Computed values

compound & symmetry & system & theory & result \\
\hline
Ni3RhAs4Se4(100) surface & P1, no. 1 & slab: large & BEEF-vdW, on RPBE's structures & BEEF-vdW hydrogen adsorption energy E_ads 0.30 eV; BEEF-vdW sulfur adsorption energy E_ads 0.21 eV; ΔE_H* − ΔE_S* from BEEF-vdW 0.10 eV \\
Ba2Ca(O2)3(100) surface & C2/c, no. 15 & - & r²SCAN & specific surface energy 0.29 J/m2 \\
CeZr3C2N2 & P21/m, no. 11 & - & r²SCAN & volumetric mass density 7.16 g/cc; energy relative to competing phases 40 meV/atom; atomization energy per atom 7.14 eV/atom; electronic DOS g(E_F) 0.37 per eV per atom \\
Pd2CuAg & P4/mmm, no. 123 & - & r2SCAN+rVV10 & mean atomic volume 14.4 A^3/atom \\
Cs3Ga13As10 & R-3, no. 148 & - & r2SCAN+rVV10 & Wulff-averaged surface energy 0.68 J/m2; surface area fraction of the dominant form on the equilibrium crystal shape 20 %; flatness of the equilibrium crystal shape 1.07; equilibrium crystal shape (ECS) elongation 1; sphericity of the Wulff shape 0.96; formation energy E_f of 5 nm NPs -0.291 eV/atom \\
Li2(NH3)Te & C2/m & - & G₀W₀@r2SCAN (with r2SCAN's spin-orbit coupling added) & theoretical min. direct gap (G0W0, incl. SOC) 3.93 eV; lowest direct bandgap relative to the fundamental bandgap (one-shot GW with spin-orbit interaction) 0.00 eV \\
Sr3GaN3(100) surface & P21/c, no. 14 & - & r2SCAN+rVV10 & specific surface energy 0.89 J/m2 \\
Mg2Be8C5 & I4/mmm, no. 139 & - & HSE06 & theoretical minimum direct band gap 1.92 eV \\